Calculated properties

a learned potential, harmonic, on a structure that the potential relaxed and DFT didn't gives NaCa3SbO6 (space group R-3c) (element: Sb) a wavenumber of the lowest-lying q = 0 optical phonon computed with an ML potential (negative for an unstable mode) of 126 cm⁻¹, a MLIP highest zone-center phonon frequency without the non-analytical correction of 696 cm⁻¹, a lowest phonon frequency at cell-doubling wavevectors from a machine-learning potential (negative if imaginary) of 82 cm⁻¹, a largest imaginary phonon frequency from a machine-learning potential (given as negative, 0 if none) of 0 cm⁻¹, an upper limit of the phonon spectrum predicted by an ML potential of 720 cm⁻¹ and a ⟨ω$_{ph}$⟩ (ML potential) of 332 cm⁻¹.
DFT (r2SCAN) predicts that TiP-type ZrAs has a phonon-limited resistivity at room temperature along the most conductive direction (r2SCAN) of 32.29 μΩ·cm, a resistivity anisotropy ρ$_{max}$/ρ$_{min}$ (r2SCAN) of 1.61, a phonon-limited resistivity at 77 K from the Ziman formula (r2SCAN) of 5.30 μΩ·cm, a r2SCAN relative temperature coefficient of the electron-phonon resistivity, d(ln ρ)/dT, at room temperature of 0.366 % per K, a r2SCAN Drude scattering time τ at room temperature of 15.2 fs and a ħω_p (r²SCAN) of 2.95 eV.